Crystal	Space group	System	Method	Remark	Result
ScTlS₂	P6₃/mmc	(112̄0) facet, 7.6 Å thick layer	DFT-PBE	-	ionization potential 4.75 eV
ordered CdS₀.₆Se₀.₄	R3m	neutral missing S atom (site 2 of 3), 30-atom simulation cell, with respect to the elemental phases	PBE+D4	doubtful: it includes the strain energy of another functional's geometry	defect formation energy 3.06 eV
ordered WGe₀.₇₅Si₁.₂₅	Amm2	-	r2SCAN+SOC	-	density of states within about 0.4 eV of the Fermi level 0.151 states/eV per atom
ordered Sr₀.₁₂₅Ca₀.₈₇₅	P6̄m2	-	DFT-PBEsol	-	volume 42.1 Å³ per atom